With optB88-vdW, we obtain for InN4Sc3 (space group R-3m) (remark: doubtful: it includes the strain energy of another functional's geometry) a formation energy of -1.6 eV atom⁻¹.